4H-carborundum, substitutional lanthanum impurity at the silicon site (LaSi), 4H, Si(k) site, neutral charge state, 1 unpaired electron, defect concentration 1 × 10²⁰ cm⁻³, directionally averaged
functional: HSE06 (partly with r2SCAN force constants) + T-matrix and Boltzmann transport
remark: the same calculation in r2SCAN missed its lab check; leaves out scattering by the defect's spin or reorientation; from a small supercell, whose images affect the defect strongly; the force constants are rough
lattice thermal conductivity at 300 K (with only the defect's mass change): 166 W/(m K)
lattice thermal conductivity at 300 K (with only the defect's force-constant change): 157 W/(m K)